| formula | symmetry | method | remark | mixing energy relative to AgBr and CuBr in the F-43m structure [meV atom⁻¹] |
|---|---|---|---|---|
| CuAgBr2 (copper silver bromide) | P-4m2, no. 115 | vdW-DF-cx | doubtful: the cell and its end members may not have kept one structure | 2.826 |